Compound & Space group & Case & Functional & Remark & Volume [Å³/atom] \\
\hline
Nb5Sn & Cmmm & - & DFT-LDA & - & 17.9 \\
CrVCaB$_{6}$ & Imm2 & -0.8% equibiaxial strain in (001) & DFT (PBEsol) & - & 9.2 \\
GaCoMoC & P$\bar{3}$m1 & - & PET-OMat-S (machine-learned potential) & - & 12.0 \\
Mn$_{4}$WTa$_{5}$ & P4/mmm & at 3 GPa & HSE06 hybrid DFT & - & 14.5 \\
Ga$_{2}$In$_{5}$PSb$_{6}$ & R3m & - & MACE-MPA-0+D3(BJ) (machine-learned potential) & - & 31.6 \\
NiPt$_{2}$Co$_{3}$Fe$_{2}$ & Amm2 & - & DFT (PBEsol) & - & 11.9 \\
Mo$_{8}$Cu & I4/mmm & +1.5% uniaxial deformation along [110] & DFT (PBEsol) & - & 15.1 \\
Rh$_{5}$Ta$_{3}$ & Cmmm & +2.4% equibiaxial strain in (010) & DFT (PBEsol) & - & 15.3 \\
Ge$_{5}$MoRh$_{4}$ & P4/mmm & - & PET-OMat-S (machine-learned potential) & - & 14.7 \\
HfTiIr4Zn2 & I-4m2 & -0.8% biaxial strain in the (001) plane & PET-OMat-S (machine-learned potential) & - & 15.1 \\
ordered Ir$_{2}$Si$_{0.5}$Ge$_{0.5}$ & Pmn2$_{1}$ & - & SevenNet-0 (machine-learned potential) & doubtful: it relaxed to a cell whose proportions differ from the given one's by over 8% & 14.6 \\
HgPbTe$_{2}$ & P4/mmm & - & BEEF-vdW & - & 33.3 \\
Pd2Pt4Ge3 & Amm2 & - & r2SCAN meta-GGA & - & 15.4 \\
C$_{2}$H$_{6}$Hg & P2$_{1}$/c & at 1 GPa & HSE06+D3 & - & 10.2 \\
VSb$_{3}$S$_{8}$ & R$\bar{3}$m & - & rev-vdW-DF2 & - & 22.6 \\
ordered SnS$_{0.75}$Te$_{0.25}$ & Amm2 & - & r2SCAN meta-GGA & - & 27.1 \\